DFT results

Formula & Symmetry & Method & Result & experimental value \\
\hline
CdV$_2$O(PO$_4$)$_2$ & No. 62 & r2SCAN+U & Cd 4d electron count per atom (filled states) 10; occupied Cd 4d band center relative to the valence band maximum -8.36 eV; V 3d electron count per atom (filled states) 3.1; occupied V 3d band center relative to the valence band maximum -2.32 eV; P 3p electron count per atom (filled states) 1.0; occupied P 3p band center relative to the valence band maximum -7.12 eV & - \\
MoO3 & Pnma & hybrid DFT (HSE06) & calculated band gap 2.99 eV & band gap 2.9 eV \\